compound; space group; theory; result
AcGeF₇; #11; r2SCAN meta-GGA; calculated least direct gap with spin-orbit coupling 7.39 eV
Sc₃Tl₂CsF₁₂; #166; r2SCAN meta-GGA; electron mass (in the ab plane) 7.0 m_e
ZnPd₄Y₅; #123; r2SCAN meta-GGA; "permittivity at 633 nm (ε1) -5.5; permittivity at 633 nm (ε2) 9.0"
Al₂Ag₇Sr₃; #166; r2SCAN meta-GGA; "field gradient Vzz (Al) -1.27 ×10²¹ V/m²; field gradient's asymmetry (Al) 0.00; quadrupole coupling size (Al) 4.50 MHz; highest NQR line (Al) 1.35 MHz"
IrNi₉Ge₂; #123; r2SCAN meta-GGA; "width of hyperbolic range 0.00 eV; mean interband ε2 from 800 to 2500 nm 60"
SnCl₄·5H₂O; #15; r2SCAN+rVV10; "nearest neighbours (O–H) 0.97 Å; nearest neighbours (Sn–O) 2.11 Å; nearest neighbours (H–Cl) 2.25 Å; nearest neighbours (Sn–Cl) 2.41 Å"
W₃Ti; #71; r2SCAN meta-GGA; "interband ε2 (0.5 eV) 65; interband ε2 (0.75 eV) 44; interband ε2 (1 eV) 44; interband ε2 (1.25 eV) 44; interband ε2 (1.5 eV) 35; interband ε2 (2 eV) 25"
Sc2SbTe; R-3m; r2SCAN+rVV10; "shear modulus 41.6 GPa; Young's modulus 104 GPa; Poisson ratio 0.25; density 5.59 g/cm³; hydrostatic bulk modulus 69.7 GPa; universal anisotropy index 1.1"